{"compound": "clean cobalt (0001) surface", "system": "reaction [C4H9S]* + MoO2Cl2 → Cl* + [C4H9S]MoO2Cl at a full inhibitor layer of butanethiol (bound by BuSH → C4H9S* + ½ H2; 6.1 per nm²), 1.47 nm² supercell", "method": "r2SCAN+rVV10", "remark": "not checked against measurements; the separated products may be too high", "reaction energy including product desorption, relative to the separated reactants [eV]": 1.29}
{"compound": "reaction MeCpH* → (MeCp)* + H* on Ir(211)", "system": "MeCpH: 1-methylcyclopentadiene", "method": "RPBE//rev-vdW-DF2", "remark": "not checked against measurements", "reaction energy relative to isolated adsorbed species, without coadsorbate interactions [eV]": -0.24}